{"compound": "iron(III) tantalate", "space_group": "F222, #22", "method": "DFT (PBEsol)", "theoretical band gap [eV]": 1.00}